{"formula": "ordered SnS0.5Se1.5", "case": "two-dimensional (2D) nanosheet", "xc": "HSE06@PBE", "calculated smallest direct gap [eV]": 1.563}
{"formula": "ordered Mg0.5Cd0.5In0.5Ga1.5O4", "sg": "R3m, No. 160", "xc": "HSE06@PBE", "calculated smallest direct gap [eV]": 3.492}
{"formula": "LiAsO2", "sg": "R-3m, No. 166", "xc": "GW (G₀W₀@PBE)", "calculated smallest direct gap [eV]": 2.294}
{"formula": "MgSiO3", "sg": "C2/m, No. 12", "case": "+4.5% biaxial strain in the (001) plane, other dimensions held", "xc": "PBE", "calculated smallest direct gap [eV]": 4.059, "expt.": "unstrained MgSiO3 (enstatite, Pbca): band gap = 8.8 eV (300 K, normal-incidence specular reflectance)"}
{"formula": "LaCN2Cl", "sg": "P2_1/m, No. 11", "case": "+4.5% biaxial strain in the (001) plane, other dimensions held", "xc": "PBEsol", "calculated smallest direct gap [eV]": 3.259}
{"formula": "GeBi2Sb2Te7", "sg": "P-3m1, No. 164", "xc": "HSE06@PBE", "remark": "doubtful: the step to a band edge, which was taken from another method's bands, may not hold here", "calculated smallest direct gap [eV]": 0.442}
{"formula": "InGa2AlO6", "sg": "Cm", "xc": "TPSS", "calculated smallest direct gap [eV]": 2.098}
{"formula": "CuBiO2", "sg": "Immm", "xc": "HSE06", "calculated smallest direct gap [eV]": 1.709}